Simulation summary

Formula; Case; Functional; Remark; Result
bare β-Si3N4(0001); "O atom (bonded to C and Si; one of 2 alike) of intact adsorbed Si(OEt)4, coverage 0.67 per nm²"; HSE06 ΔSCF on r2SCAN+rVV10 geometries; "not checked against measurements; the surface is metastable, as it has a lower form; partly dissociated, with a bond stretched by over 18%"; core-level O 1s binding-energy shift (relative to O bonded to C and Si in gaseous Si(OEt)4) 0.23 eV
a-Al2O3/β-Ga2O3(-201); "O atom (bonded to 3 Al at 1.75 to 1.89 Å; 4.4 Å from the defect's centre; 1.0 Å into the amorphous Al2O3 from the interface) at an O vacancy (charge +2; 1.0 Å into the amorphous Al2O3 from the interface) in a stack"; HSE06 ΔSCF; "atoms' shifts narrowly missed their lab check; one small model of the interface; the glass has partly ordered; includes this model's interface dipole"; core-level O 1s binding-energy shift (relative to the mean line inside the β-Ga2O3 without the defect) 1.26 eV